{"compound": "FrPuO₄", "space_group": "P4/mmm", "method": "r2SCAN+U", "Pu–O nearest-neighbor distance [Å]": 1.80, "Fr–O nearest-neighbor distance [Å]": 3.29}